Calculated properties

According to RPBE, a single Au atom adsorbed on the Al(111) surface at a biaxial tensile strain of 3% (remark: the same calculation in r2SCAN+rVV10 missed its lab check on metal adatoms) has an adsorption energy from the free atom (negative if bound) of -3.007 eV. According to DFT (PBEsol), a single Co adatom on Cu(111) with Zr in a quarter of its top layer (remark: the same calculation in r2SCAN+rVV10 missed its lab check on metal adatoms; the adatom is metastable, as it's lower once it enters or rearranges the surface; functionals disagree on its spin; the added element's arrangement is assumed) has an adsorption energy from the free atom (negative if bound) of -4.237 eV. At the DFT (PBEsol) level, a single Co adatom on bare rutile TiO2(110) (remark: the same calculation in r2SCAN+rVV10 missed its lab check on metal adatoms; the adatom is metastable, as it's lower once it enters or rearranges the surface; depends on the slab's thickness) shows an adsorption energy from the free atom (negative if bound) of -3.326 eV. According to RPBE, a Zr adatom on bare ZrN(100) (remark: the same calculation in r2SCAN+rVV10 missed its lab check on metal adatoms; the program warned about an electronic state) has an adsorption energy from the free atom (negative if bound) of -3.423 eV. At the RPBE level, an Ir adatom on Nb(100) (remark: the same calculation in r2SCAN+rVV10 missed its lab check on metal adatoms) shows an adsorption energy from the free atom (negative if bound) of -7.880 eV. According to DFT (PBEsol), a single W atom adsorbed on a pseudomorphic Rh bilayer on Ir(111) (remark: the same calculation in r2SCAN+rVV10 missed its lab check on metal adatoms; the added element's arrangement is assumed) has an adsorption energy from the free atom (negative if bound) of -7.733 eV. At the rev-vdW-DF2 level, a single adatom of Ag on a one-layer-thick WS2 sheet (remark: the same calculation in r2SCAN+rVV10 missed its lab check on metal adatoms) shows an adsorption energy from the free atom (negative if bound) of -0.578 eV. At the RPBE level, an Ag adatom on Mo(100) (remark: the same calculation in r2SCAN+rVV10 missed its lab check on metal adatoms) shows an adsorption energy from the free atom (negative if bound) of -2.432 eV. At the r2SCAN+rVV10 level, a single F adatom on monolayer MoSe2 (remark: not checked against measurements) shows an adsorption energy from the free atom (negative if bound) of -1.579 eV. At the DFT (PBEsol) level, an individual hafnium adatom on the surface of monolayer 1T-ZrS2 (remark: the same calculation in r2SCAN+rVV10 missed its lab check on metal adatoms) shows an adsorption energy from the free atom (negative if bound) of -6.430 eV. At the r2SCAN+rVV10 level, a single V adatom on Pt(100) (remark: this method missed its lab check on metal adatoms; functionals disagree on its spin) shows an adsorption energy from the free atom (negative if bound) of -6.363 eV. According to DFT (PBEsol), an individual chromium adatom on the surface of monolayer 1T-PtSe2 (remark: the same calculation in r2SCAN+rVV10 missed its lab check on metal adatoms; a closer site of lower spin may have been missed) has an adsorption energy from the free atom (negative if bound) of -1.957 eV.